Computed values

Rb$_2$GeH$_5$F in I4mm, fixed Rb$_2$SiH$_5$F cell / HSE06 / computed energy band gap 3.0 eV
RuTi$_2$Si$_2$ in P4/mbm, -2.4% axial strain along [100] at fixed cross-section / HLE17 / computed energy band gap 0.0 eV
InAu in Pnma, +3.6% axial strain in the [100] direction / HSE06 / computed energy band gap 0.0 eV [expt.: unstrained InAu (phase not stated): band gap = 0 eV (a metal, no gap)]
MoTiAs$_2$ in Pmc2$_1$, -2% axial strain in the [001] direction / SOGGA / computed energy band gap 0.0 eV